Simulation summary

one excess In atom in methyl-terminated silicate glass (SiCOH) having 2 methyl groups per 3 Si atoms, in charge state +1, E<sub>F</sub> = (E<sub>VBM</sub> + E<sub>CBM</sub>)/2, averaged over the most favourable site per cell
functional: PBEsol on r²SCAN geometries
remark: not checked against measurements; the glass is a bond-switching model
E<sub>sol</sub> vs. bulk In: 0.97 eV
formation energy with μ_In set to the energy of an isolated In atom: -1.75 eV